First-principles data

Task: estimate the r2SCAN on HSE06 geometries result for Sn on Si's site next to interstitial C in diamond cubic Si (Fd-3m) (charge -1, spin 1/2, about Cs symmetry, nucleus: Si with 4 Si at 2.35 to 2.36 Å, 4.17 Å from the atom with the most spin) (remark: probably depends on the cell's size; the isotropic part lacks core polarization).
Answer: isotropic ²⁹Si hyperfine parameter A_iso -23.0 MHz and anisotropic ²⁹Si hyperfine constant b (A∥ = a + 2b) -0.26 MHz